Calculations on the (010) surface of RhGeO4 in Cmmm (12.6 Å film) with r2SCAN yield a theoretical energy gap of 0.00 eV.
Calculations on Al$_{3}$RuZr$_{3}$Ge$_{2}$ in P31m with BEEF-vdW yield a D(E) averaged from about 0.4 eV below to about 0.4 eV above E$_{F}$ of 0.555 states/eV per atom.
With MS1, we obtain for Ga substituting for Sn (site 1 of 3) in Sn$_{4}$In$_{3}$AgBa$_{2}$ in C222 (substitution level 1/12) a D(E) averaged from about 0.4 eV below to about 0.4 eV above E$_{F}$ of 0.332 states/eV per atom.
With PBEsol, we obtain for the (101) surface plane of Sc$_{2}$S in P4/nmm (10.1-Å-thick slab) a surface energy per unit area of 1.39 J m⁻².
With HSE06, we obtain for I substituting for Br in vacancy-ordered double perovskite cesium tellurium bromide (substitution level 1/24) a lattice parameter a of 11.23 Å, a mean dopant–nearest-neighbour distance of 2.901 Å and a lattice volume change on a per-atom basis of 1.146 %.
Calculations on a neutral Na vacancy (site 2 of 2) in KNa2BiBr6 in R3 (30-atom cell, from the pure elements) with PBEsol yield a formation enthalpy of 4.09 eV.
Calculations on a neutral Zn vacancy (site 3 of 3) in Zn6S2Se3Te in P-4m2 (24-atom cell, from the pure elements) with r2SCAN yield a formation enthalpy of 3.90 eV.
With r2SCAN, we obtain for a (100) film of Y2HfGa2 (about 14 Å thick (on the ordered crystal's own axes), with Pb for the outermost Ga) a D(E) averaged from about 0.2 eV below to about 0.2 eV above E$_{F}$ of 0.976 states/eV per atom.